| crystal | space group | theory | result |
|---|---|---|---|
| C13H17ClN2O | P-1 | r2SCAN+rVV10 | shortest H–N bond length 1.02 angstrom; shortest C–H bond length 1.08 angstrom; shortest C–N bond length 1.31 angstrom; shortest C–O bond length 1.37 angstrom; nearest-neighbour C–C distance 1.38 angstrom; shortest H–Cl bond length 2.05 angstrom |
| La3Cu9Zn2 | Immm | r2SCAN | 450 nm reflectance 53 %; 550 nm reflectance 61 %; 633 nm reflectance 64 %; 650 nm reflectance 65 % |
| Fe$_2$Te$_4$O$_{11}$ | P2$_1$/c | r2SCAN+U | E$_{form}$ -1.32 eV/atom |
| KEu$_2$Cl$_6$ | P$\bar{3}$1m | r2SCAN+rVV10 | abs(C$_Q$) for Cl 5.80 MHz; highest zero-field quadrupole resonance frequency of the Cl nuclei 2.90 MHz |
| V$_3$W$_3$Al$_2$ | Pmm2 | r2SCAN | second-order elastic constant C$_{44}$ 71.1 GPa; second-order elastic constant C$_{55}$ 74.9 GPa; second-order elastic constant C$_{66}$ 85.8 GPa |
| ScRhIrGa | F$\bar{4}$3m | r2SCAN | modulus of rigidity 95.2 GPa; Young's modulus (Y) 246 GPa; ν 0.29; density ρ 11.4 g cm⁻³; bulk modulus under hydrostatic loading 196 GPa; universal elastic anisotropy index 0.04 |
| Na2UNp2Se6 | C2/m | r2SCAN+rVV10 | magnetization 0.37 T |
| Ag$_2$TiTe$_3$O$_{12}$ | C2/m | r2SCAN | second-order elastic constant C$_{11}$ 255 GPa; second-order elastic constant C$_{12}$ 66.7 GPa; second-order elastic constant C$_{13}$ 91.6 GPa; second-order elastic constant C$_{22}$ 247 GPa; second-order elastic constant C$_{23}$ 62.4 GPa; second-order elastic constant C$_{33}$ 254 GPa |
| C$_{16}$H$_{30}$N$_2$NiO$_{10}$ | P$\bar{1}$ | r2SCAN+rVV10 | E$_{form}$ -0.42 eV/atom |
| Sc$_2$RhCuIn$_4$ | Amm2 | r2SCAN | second-order elastic constant C$_{11}$ 123 GPa; second-order elastic constant C$_{12}$ 98.2 GPa; second-order elastic constant C$_{13}$ 70.5 GPa; second-order elastic constant C$_{22}$ 131 GPa; second-order elastic constant C$_{23}$ 61.7 GPa; second-order elastic constant C$_{33}$ 156 GPa |
| K$_2$AlP$_2$S$_7$ | C2/m | HSE06 | theoretical band gap 3.20 eV |
| FeCo$_2$Zn | P4/mmm | r2SCAN | Zn-site V$_{zz}$ -0.57 ×10²¹ V/m²; asymmetry parameter η of the Zn EFG tensor 0.00; abs(C$_Q$) for Zn 1.68 MHz; highest zero-field quadrupole resonance frequency of the Zn nuclei 0.503 MHz |
| Ti2Pd9Bi | P4/mmm | r2SCAN | E$_{form}$ -0.51 eV/atom |
| C$_7$H$_6$ClNO$_4$S | P$\bar{1}$ | HSE06 | theoretical band gap 3.79 eV |
| MgZn$_6$V$_{12}$O$_{24}$ | P1 | HSE06 | largest sphere-integrated V moment magnitude 2.06 μ_B |
| YRh$_4$Ag | F$\bar{4}$3m | r2SCAN | average net Bader charge per Y atom 1.80 e; average net Bader charge per Rh atom -0.45 e; average net Bader charge per Ag atom -0.01 e |
| C$_{18}$H$_{18}$O | P2$_1$ | r2SCAN+rVV10 | E$_{form}$ -0.07 eV/atom |
| ScAg$_2$Sn | Pmmn | r2SCAN | second-order elastic constant C$_{11}$ 154 GPa; second-order elastic constant C$_{12}$ 59.3 GPa; second-order elastic constant C$_{13}$ 69.8 GPa; second-order elastic constant C$_{22}$ 157 GPa; second-order elastic constant C$_{23}$ 61.8 GPa; second-order elastic constant C$_{33}$ 76.4 GPa |
| N$_3$SO$_2$F | Cc | r2SCAN + spin-orbit coupling | VB spin splitting 0.00 meV; spin-splitting energy ΔE (CB) 0.00 meV |
| La$_5$Sn$_2$ | C2/c | r2SCAN | n(Sn 5p) per atom summed over filled states 2.8; E$_F$-referenced center of mass of the occupied Sn 5p partial DOS -1.85 eV |
| LaCeAg2O2Te2 | P4mm | r2SCAN | shortest Ce–O bond length 2.39 angstrom; shortest La–O bond length 2.41 angstrom; shortest Ag–Te bond length 2.89 angstrom |
| CaIn$_2$S$_4$ | Imma | r2SCAN shifted to the HSE06 gap | theoretical optical absorption onset relative to E$_g$ 0.28 eV; direct absorption onset at α = 10 μm⁻¹ 3.34 eV; direct contribution to the absorption coefficient at 589 nm 3.6 per μm; ideal PCE at 0.5 μm absorber thickness (direct transitions only) 26.6 % |
| Ba$_2$N$_2$At | C2/c | r2SCAN+rVV10 | electronic density of states N(E$_F$) with SO coupling 0.33 per eV per atom |
| CoRhIr$_2$ | C2/m | r2SCAN | atomic volume 13.4 Å^3/atom |
| Ba$_6$AgAu$_2$ | Pnnm | r2SCAN | shortest Ba–Au bond length 3.29 angstrom; shortest Ba–Ag bond length 3.33 angstrom |
| CaLaRu6B4 | Pmmm | r2SCAN | Ca-site V$_{zz}$ 4.67 ×10²¹ V/m²; asymmetry parameter η of the Ca EFG tensor 0.08; abs(C$_Q$) for Ca 4.61 MHz; highest zero-field quadrupole resonance frequency of the Ca nuclei 0.987 MHz; La-site V$_{zz}$ 38.2 ×10²¹ V/m²; asymmetry parameter η of the La EFG tensor 0.03 |
| Ti$_3$Fe$_2$Sn$_3$ | P$\bar{6}$2m | r2SCAN | E$_{form}$ -0.18 eV/atom |
| Ru$_3$Ir | Pmmn | r2SCAN | unscreened plasma energy of the conduction electrons 8.26 eV; lowest principal unscreened plasma frequency 8.01 eV; lowest-energy plasmon 10.49 eV; absorptance averaged over the solar spectrum in the opaque limit 28 %; visible transmittance T$_{vis}$ at a film thickness of 10 nm 6 %; hyperbolic spectral bandwidth Δ(ħω) 0.00 eV |
| Sc$_2$TeS | P6$_3$/mmc | r2SCAN | second-order elastic constant C$_{11}$ 135 GPa; second-order elastic constant C$_{12}$ 57.6 GPa; second-order elastic constant C$_{13}$ 60.0 GPa; second-order elastic constant C$_{33}$ 158 GPa; second-order elastic constant C$_{44}$ 72.5 GPa |
| GdCu5 | F-43m | r2SCAN | average interband ε₂ between 800 and 2500 nm 39 |
| V$_5$Mo$_4$Co | P4/mmm | r2SCAN | E$_{form}$ -0.11 eV/atom |
| Sc8Ge3PS4 | R-3m | r2SCAN | E$_{form}$ -1.64 eV/atom |